{"formula": "InGaZnO4 in the amorphous phase", "case": "Ga atom (bonded to 5 O at 1.86 to 2.27 Å), quenched sample no. 7, free of defects", "xc": "LAK on r2SCAN geometries", "remark": "such values missed their lab check; a learned potential made the glass", "quadrupole coupling C_Q of ⁷¹Ga [MHz]": 18.7}